Simulation summary

a Ga vacancy near the interface of HfO2 on GaAs(110), 5.0 Å into the GaAs from interface 2, the lower (110) face of GaAs against HfO2, at a site bonded to 4 As by HISS (remark: one site in one model; the defect moves or rebonds away from this site; a broken-symmetry spin state; the same calculation in HSE06 missed its lab check) -> effective correlation energy U_eff at charge state 0 -0.93 eV, effective correlation energy U_eff at charge state -1 0.42 eV
NiCl2(ads) → NiCl(ads) + Cl(ads) on NiSi2(111) (Si termination, Ni precoverage 15.6 nm⁻²), periodic surface cell of 1.15 square nanometres by harmonic transition-state theory on RPBE//rev-vdW-DF2 -> log10 of the forward rate constant in s⁻¹ at 200 °C 7.2, log10 of the forward rate constant in s⁻¹ at 300 °C 8.1, log10 of the forward rate constant in s⁻¹ at 400 °C 8.8, log10 of the backward rate constant in site⁻¹ s⁻¹ at 300 °C and unit coverages 10.7, log10 of the reactive uptake coefficient per gas-surface collision at T = 300 °C 0.0
an extra In atom in amorphous W2C, relaxed from the largest voids, mean over sites by r²SCAN (remark: not checked against measurements; a learned potential made the glass; an estimate, as the glass settled further at some sites) -> formation energy in the In-rich limit (bulk In reference) 2.30 eV
O4SiZr (I41/amd), substitutional phosphorus impurity at the silicon site neighboring a substitutional aluminum impurity at the silicon site, charge 0, atom: O with 1 P at 1.54 Å and 2 Zr at 2.22 to 2.37 Å, 1.5 Å from the defect by PBEsol ΔSCF on r2SCAN geometries (remark: such values missed their lab check) -> O 1s core-electron binding energy shift (ΔCEBE) relative to the pristine lattice 1.04 eV
wurtzite Al0.67Sc0.33N(0001) film sandwiched between two Pd(001) electrodes under short-circuit boundary conditions, 8 cation monolayers, alloy ordered with zigzag chains of the minor cation, misfit taken up by straining the fcc Pd, atomically abrupt interfaces, no domain walls, numbering starts at the interface with negative polarization charge by r2SCAN+rVV10 (remark: not checked against measurements; the electrode is strained by up to 6.7%; an electrode reconstructed) -> out-of-plane component of the cation–anion relative polar displacement for cation layer 7 0.47 Å, out-of-plane component of the cation–anion relative polar displacement for cation layer 8 0.54 Å
periodic (111) heterostructure of alternating BaTiO3 and BaSnO3 perovskite layers, period of 3 + 1 cation planes, relaxed to zero stress, space group C2, axes apc ≤ bpc ≤ cpc by PBEsol on r2SCAN+rVV10 geometries (remark: not checked against measurements) -> average Born effective charge of Sn along the a axis 5.37 e, site-averaged b-axis Born effective charge of tin 5.33 e, mean Born effective charge Z*cc of Sn 5.33 e, average Born effective charge of O along the a axis -3.04 e, site-averaged b-axis Born effective charge of oxygen -2.96 e, mean Born effective charge Z*cc of O -2.96 e
SiHCl3 adsorbed on Si-terminated C54-TiSi2(111) precovered with 3.9 (Cp) per nm², 1.82 nm² cell by r2SCAN+rVV10//rev-vdW-DF2 (remark: the same calculation in rev-vdW-DF2 missed its lab check on clean surfaces; a pose with a barely broken bond is lower; an adsorbed state may be short-lived; the layer has a lower arrangement that the search missed; the clean surface's cell may differ in width) -> ΔE_ads relative to the clean surface (positive = weaker adsorption) -0.03 eV
the gas-phase oxidative addition Ir(EtCp)(CO) + CH3OH → IrH(CH3O)(EtCp)(CO) by ωB97M-V//ωB97X-D3(BJ) -> κ_Eckart (singlet path, highest TS, 100 °C) 1, κ_Eckart (singlet path, highest TS, 200 °C) 1, κ_Eckart (singlet path, highest TS, 300 °C) 1, κ_Eckart (singlet path, highest TS, 400 °C) 1
layered hexagonal (held flat) GaN with Zn on 16.7% of the cation sites and Zr on 16.7% of the cation sites, clamped to the wurtzite phase's (0001) plane at 0% biaxial strain, one quasi-random Ga32Zn8Zr8N48 cell by HSE06 on r2SCAN+rVV10 geometries (remark: this method missed its lab check) -> calculated energy band gap (counting any defect levels) 2.6 eV
the reaction SiI2CH3* → CH3* + SiI2* on Si/Ti-terminated Ti5Si3(0001) by RPBE//rev-vdW-DF2 (remark: the program warned about an electronic state) -> ETS − EIS, with the adsorbed reactant as initial state 1.57 eV
gaseous PtOCl, name: chlorooxoplatinum by G0W0@ωB97X-D3(BJ)//ωB97X-D3(BJ) (remark: not checked against measurements; a ground state's spin is unsure; spin-contaminated) -> binding energy of the occupied level numbered 7 from the HOMO, degenerate sets counted once 12.6 eV, binding energy of the occupied level numbered 8 from the HOMO, degenerate sets counted once 12.8 eV, binding energy of the occupied level numbered 9 from the HOMO, degenerate sets counted once 12.9 eV, binding energy of the occupied level numbered 10 from the HOMO, degenerate sets counted once 13.1 eV, binding energy of the occupied level numbered 11 from the HOMO, degenerate sets counted once 13.3 eV, binding energy of the occupied level numbered 12 from the HOMO, degenerate sets counted once 13.6 eV
Si DB backed by three Si atoms near the Si(001)/SiO2 interface, interface model 3, 0.8 Å into the Si from interface 2, total charge 0, reaction: Si• + NH3 → Si-NH2 + H by LC-ωPBE + transition-state theory with a kT/h prefactor (remark: one path at one site in one model; the bonds that change differ from those named; the released atom ends up bonded, not free; the products have a lower arrangement; not checked against measurements) -> log10 kr (s⁻¹, ZPE-corrected, T = 125 °C) 4.1, log10 kr (s⁻¹, ZPE-corrected, T = 400 °C) 7.9
thermally activated atomic layer deposition of Rh on rhodium (211) from Rh(hexafluoroacetylacetonato)(CO)2, O2 and H2 dosed in that order, doses: 10 Pa for 2 s then 100 Pa for 10 s then 100 Pa for 10 s, with 5 s purges, hfac: hexafluoroacetylacetonate by a mean-field microkinetic model on RPBE//rev-vdW-DF2 (worse than guessing on published processes) (remark: this model missed its lab check; every site acts as a step edge in the model; the precursor already loosens a ligand as it lands; the model has no sink for the precursor's carbon, so any that stays limits growth; saturation is unsure, as dense layers rebuild the surface; no growth of Rh; that may be false, as this functional puts deposition too far uphill) -> net Rh GPC at 200 °C 0.00 atoms/nm²
OH/H2O-terminated AlN(0001) (3:1, one adsorbate on each top Al atom), C atom (bonded to 3 H and N; one of 8 alike) of intact adsorbed Hf(NMe2)4, surface concentration Γ = 1.00 nm⁻² by r2SCAN ΔSCF on r2SCAN+rVV10 geometries (remark: its lab check passed, but had no case like this; the slab has an unscreened polarization field; the surface is metastable, as it has a lower form; the slab's own field lowers the top's lines by roughly 0.55 eV against the substrate's; at best metastable, as a reacted form is lower) -> C 1s BE (vs. E_vac of the adsorbate-free surface, one-point calibration to experiment) 290.28 eV
pristine (111) facet of Ag, ordered monolayer of the carboxylic acid C12H22O2 (R-COOH → RCOO* + ½ H2, R = undec-10-enyl), grafting density 4.63 molecules/nm², 1 per simulation cell by rev-vdW-DF2 (remark: not checked against measurements) -> energy of reaction per attached molecule starting from the unfunctionalised substrate and the gas (negative if downhill) -1.03 eV, grafting energy per unit area from the vapour onto the ungrafted surface (negative = favourable) -4.8 eV/nm², work function of the surface without the monolayer 4.77 eV
sphalerite (SZn), substitutional nickel impurity at the zinc site, total magnetization (μB): 2 for q = 0, 1 for q = -1 by HSE (remark: such values missed their lab check) -> spectral width of the emission at T = 0 K (e⁻ capture, initial q = 0) 0.19 eV, emission linewidth at 0 K for hole capture by the -1 charge state 0.20 eV
W (Pm-3n), Zn migration by the interstitial mechanism by PBEsol on r2SCAN geometries (remark: not checked against measurements) -> transition-state solution energy of Zn, highest saddle, vs. elemental bulk Zn 6.99 eV
amorphous gallium zinc oxide with an atomic Ga:Zn ratio of 5:1, O atom (bonded to 3 Ga; 3.19 Å from the defect) at interstitial H (charge +1; as a hydroxyl; nearest metals Ga at 2.3 Å, Ga at 2.4 Å, Ga at 2.6 Å, Zn at 2.6 Å and Ga at 3.1 Å) by r²SCAN (remark: not checked against measurements; a learned potential made the glass; without the cell's charged background, about 0.2 eV higher per unit of positive charge; with the core hole its sign may differ) -> initial-state contribution to the O 1s binding energy shift from the average over O atoms in the defect-free film 0.79 eV, change in the atom's initial-state O 1s binding energy on introducing the defect 0.48 eV
(NH2 + H)/Si(100)-(2×1) with one pair on every dimer and all pairs oriented alike along the row, band of the rock of CH3 bonded to Si (mixed with the antisymmetric Si-C stretch of CH3 bonded to Si; the 2nd highest in wavenumber of 3 such; 2 modes per cell) at the reacting site after the step N-H* + SiMe3(NMe2) → N-SiMe3* + HNMe2, slab model with a cell area of 1.2 nm² by rev-vdW-DF2 (remark: the product may have lower forms) -> intensity-weighted mean harmonic frequency 743 cm-1
Ni (Fm-3m), (401) surface, stepped surface with (100) terraces, unreconstructed by RPBE on rescaled PBEsol geometries (remark: not checked against measurements) -> surface energy 2.1 J m⁻² [expt.: Ni (Fm-3m): mean surface energy = 2.385 J/m² (high temperature, printed temperature unit doubtful)]
zircon-type HfO4Si, interstitial tantalum (Ta_i) diffusion, path: the lowest for long-range travel along one line, charge +2 by r²SCAN (remark: a rival form or path lies close; not checked against measurements) -> pressure derivative of the migration barrier, dE_m/dP 1.1 Å³
near-interface V_Ga for SiO2 on polar-face GaN, 3.3 Å inside GaN from its Ga-polar (0001) interface with SiO2 (interface 1), bonded to 4 N by HISS (remark: one site in one model; the defect moves or rebonds away from this site; the same calculation in HSE06 missed its lab check) -> thermodynamic charge-state transition energy (+3/+2) from the valence band top of GaN 1.08 eV, thermodynamic charge-state transition energy (+2/0) from the valence band top of GaN 0.88 eV
polar orthorhombic (Pca21) HfO2 with Nd on 6.25% of the cation sites and compensating vacancies on 1.56% of the O sites, (001) film at 0% biaxial strain, one quasi-random Hf30Nd2O63 cell by DFT-LDA (remark: not checked against measurements) -> εr^S (static, mean) 21.7, through-thickness static dielectric constant at fixed strain 22.3, mean high-frequency relative permittivity 5.12, long-axis (a) static dielectric constant, strain-clamped 19.3, ε22(0), electronic plus ionic, at fixed strain 23.4, εcc(0) at fixed strain, c being the polar axis 22.3
α-Al2O3 (R-3c), substitutional hafnium impurity at the aluminum site neighboring a substitutional calcium impurity at the aluminum site, charge +1, spin 1/2, about C1 symmetry, nucleus: Ca with 6 O at 2.06 to 2.41 Å, part of the defect, 4.07 Å from the atom with the most spin by PBEsol on HSE06 geometries -> CQ(⁴³Ca) -5.56 MHz, site spin magnetisation (Voronoi-cell integration) 0.018 electrons